r2SCAN+rVV10 gives a C atom (in C2H5; bonded to 2 H and C, and to O of the surface) of reacted GaEt3 (split into C4H10Ga (on O) and C2H5CuO (with CuO from the slab, with no bond to the surface)) on bare Cu2O(111) (coverage 0.81 per nm²) (remark: another termination may be more stable; the surface is metastable, as it has a lower form; includes a rearrangement of the slab; other products may be lower) a C-H bond distance of 1.10 Å, a C–C bond length of 1.51 Å, a length of the C-O bond to the substrate of 1.44 Å and a vertical position with respect to the top non-H surface atom prior to adsorption of 1.8 Å.
r2SCAN+rVV10 gives a C atom (in CH3; bonded to 3 H, and to In of the surface) of the adsorbed product of the step InMe3 → InMe2* + Me* on bare InAs(110) surface (coverage 0.64 per nm²) (remark: the product may have lower forms) a C-H bond distance of 1.09 Å, a length of the C-In bond to the substrate of 2.17 Å and a vertical position with respect to the top non-H surface atom prior to adsorption of 1.6 Å.
r2SCAN+rVV10 gives a C atom (bonded to 2 H, and to Cl and Si of the surface) of intact adsorbed CH2 on Cl-terminated Si(100)-(2×1) (one Cl per dimer atom) (coverage 0.85 per nm²) (remark: at best metastable, as a reacted form is lower) a C-H bond distance of 1.09 Å, a length of the C-Cl bond to the substrate of 1.85 Å, a length of the C-Si bond to the substrate of 1.94 Å and a vertical position with respect to the top non-H surface atom prior to adsorption of 0.0 Å.
r2SCAN+rVV10 predicts that a C atom (bonded to 3 H and C; one of 2 alike) of intact adsorbed iPrOH on clean (001)-oriented monoclinic HfO₂ surface (coverage 0.95 per nm²) (remark: the surface is metastable, as it has a lower form; at best metastable, as a reacted form is lower; a bond of the surface opens) has a C-H bond distance of 1.09 Å, a C–C bond length of 1.51 Å and a vertical position with respect to the top non-H surface atom prior to adsorption of 2.5 Å.
r2SCAN+rVV10 gives a C atom (bonded to 3 H and C) of intact adsorbed AlH3(NEtMe2) on uncovered (111) face of copper (coverage 1.14 per nm²) (remark: at best metastable, as a reacted form is lower) a C-H bond distance of 1.09 Å, a C–C bond length of 1.52 Å and a vertical position with respect to the top non-H surface atom prior to adsorption of 4.1 Å.
r2SCAN+rVV10 predicts that a C atom (in a molecule with no bond to the surface; bonded to H, 2 C and Mo; one of 12 alike) of intact adsorbed Mo(C6H6)2 on α-cristobalite SiO2(101) with 4.9 single silanols per nm² (coverage 0.61 per nm²) has a C-H bond distance of 1.08 Å, a smallest bond length d(C–C) of 1.41 Å, a maximum C–C bond length of 1.42 Å, a C-Mo bond distance of 2.29 Å and a vertical position with respect to the top non-H surface atom prior to adsorption of 3.8 Å.
r2SCAN+rVV10 predicts that a C atom (bonded to H, 2 C and Mo; C-C 1.39 to 1.42 Å, C-Mo 2.40 Å; one of 5 alike) of intact adsorbed Mo(C6H6)2 on bare Ru(0001) (coverage 0.99 per nm²) (remark: partly dissociated, with a bond stretched by over 18%; at best metastable, as a reacted form is lower) has a C-H bond distance of 1.08 Å and a vertical position with respect to the top non-H surface atom prior to adsorption of 4.1 Å.
r2SCAN+rVV10 gives a C atom (bonded to H, 2 C and Mg, and to Mo of the surface; one of 2 alike) of intact adsorbed MgCp2 on uncovered (110) face of molybdenum (coverage 0.89 per nm²) (remark: partly dissociated, with a bond stretched by over 18%) a C-H bond distance of 1.10 Å, a C–C bond length of 1.49 Å, a C-Mg bond distance of 2.44 Å, a length of the C-Mo bond to the substrate of 2.18 Å and a vertical position with respect to the top non-H surface atom prior to adsorption of 2.4 Å.
r2SCAN+rVV10 gives a C atom (bonded to 3 H and Si; one of 2 alike) of intact adsorbed SiMe2Cl2 on bare TiN(100) surface (coverage 0.86 per nm²) (remark: partly dissociated, with a bond stretched by over 18%; at best metastable, as a reacted form is lower) a C-H bond distance of 1.09 Å, a C-Si bond distance of 1.88 Å and a vertical position with respect to the top non-H surface atom prior to adsorption of 2.8 Å.
r2SCAN+rVV10 predicts that a C atom (in C2H5; bonded to 3 H and C) of reacted C2H6 (split into C2H5 (on Si) and H (on N)) on bare (0001) face of beta-Si₃N₄ (coverage 0.67 per nm²) (remark: the surface is metastable, as it has a lower form; other products may be lower) has a C-H bond distance of 1.09 Å, a C–C bond length of 1.53 Å and a vertical position with respect to the top non-H surface atom prior to adsorption of 2.7 Å.
r2SCAN+rVV10 gives a C atom (in CH3; bonded to 3 H, and to 3 Co of the surface) of the adsorbed product of the step AlMe3 → AlMe2* + Me* on uncovered (0001) face of cobalt (coverage 1.19 per nm²) (remark: the product may have lower forms) a C-H bond distance of 1.11 Å, a length of the C-Co bond to the substrate of 2.16 Å and a vertical position with respect to the top non-H surface atom prior to adsorption of 1.7 Å.
r2SCAN+rVV10 gives a C atom (in C4H10AlO; bonded to 3 H and C; one of 2 alike) of the adsorbed product of the step O-H* + AlMe2(OiPr) → O-AlMe(OiPr)* + CH4 on hydroxylated hexagonal La2O3(0001), with 10.0 OH per nm² (coverage 0.83 per nm²) (remark: one of several forms of this termination; the surface is metastable, as it has a lower form; the product may have lower forms) a C-H bond distance of 1.09 Å, a C–C bond length of 1.52 Å and a vertical position with respect to the top non-H surface atom prior to adsorption of 3.0 Å.